First-principles data

DFT (r2SCAN) run on LiMgAlP2 (Pna21) finished: volume = 19 Å³ per atom
hybrid DFT (HSE06) run on RbYHf2O6 (P21/m) finished: computed least direct gap = 5.86 eV
DFT (r2SCAN) run on Ho6Ni13Si3 (R-3m), C interstitial defect (C_i) (remark: 4f moments left out) finished: binding energy of one added C atom = 0.64 eV, volume that one added C atom takes up = -0.2 Å³, change of the cell's net moment with one C atom added = 0.00 μB
DFT (r2SCAN) run on Pd6Te (R-3m) finished: formation energy = -0.1 eV per atom
hybrid DFT (HSE06) run on Ga2Se5 (C2/m) finished: computed least direct gap = 2.25 eV, computed band gap with spin-orbit coupling = 1.83 eV
r2SCAN+rVV10 run on Cd3ZnTe4 (P3m1), (11-20) face finished: ionization potential = 5.6 eV
DFT (r2SCAN) run on CaNiPt4 (P-6m2) finished: largest atomic moment = 0.48 μB, magnetisation = 0.00 T, size of the spin polarisation at Fermi level = 0.00 %, lead of parallel spins over the best other order = -4 meV per magnetic atom
DFT (r2SCAN) run on NaMgSF (Pnma) finished: shear modulus = 22 GPa, Young's modulus = 56 GPa
hybrid DFT (HSE06) run on Mg3VS4 (R-3m) finished: computed band gap = 2.6 eV
DFT (r2SCAN) run on La2RuVO6 (P21/c), (11-1) surface finished: surface energy = 1.5 J/m²
DFT (r2SCAN) run on SrReO4 (I41/a), (001) face finished: adsorption energy of whole H2 in r2SCAN = -0.10 eV
DFT (r2SCAN) run on Ba2V2Te2O11 (P21/m), (100) face finished: surface energy = 0.5 J/m²